Simulation summary

Formula	Symmetry	Case	Functional	Remark	Result
TaS2 (tantalum disulfide)	#166	-	vdW-DF	-	electronic DOS in a window of about ±0.2 eV centered on the Fermi energy 0.602 states/eV per atom; mean Fermi speed 4.523 10⁵ m/s
ScSe3Y	#11	-	PBEsol	doubtful	ε(0) 18.4
Mg2NbPd3	#123	+2% biaxial strain parallel to (100)	MACE-MPA-0 (machine-learned potential)	-	cell volume per atom 16.6 Å^3/atom
C3Nb2Ta	#187	-	SevenNet-l3i5 (machine-learned potential)	without LO-TO splitting	highest Γ-point phonon frequency 736 1/cm